Calculated properties

Calculations on cubic BeCu₃S₄ in P4̄3m with r2SCAN yield a formation energy of -0.5 eV atom⁻¹.
With LDA, we obtain for LaNiAgSi2 in P4/nmm (remark: doubtful: it includes the strain energy of another functional's geometry) a formation energy of -0.7 eV atom⁻¹.
With r2SCAN+rVV10, we obtain for orthorhombic Ba₃GeO in Pnma a formation energy of -1.6 eV atom⁻¹.
Calculations on orthorhombic Sc₆AlN₇ in Immm with HSE06 (remark: doubtful: it includes the strain energy of another functional's geometry) yield a formation energy of -2.0 eV atom⁻¹.
With r2SCAN+D3(BJ), we obtain for a sheet of In4Ga2Te3Se3 in Cm (1 layer) a formation energy of -0.5 eV atom⁻¹.
Calculations on monoclinic SnGeS₃ in P2₁/c with PET-MAD-S 1.6 (machine-learned potential) (remark: doubtful: it includes the strain energy of another functional's geometry) yield a formation energy of -0.5 eV atom⁻¹.
With BLYP, we obtain for orthorhombic SnPbCd₈Se₂Te₈ in Cmmm (remark: doubtful: it includes the strain energy of another functional's geometry) a formation energy of -0.3 eV atom⁻¹.
Calculations on tetragonal Ti₄RhCo in P4/mmm with LDA (remark: doubtful: it includes the strain energy of another functional's geometry) yield a formation energy of -0.5 eV atom⁻¹.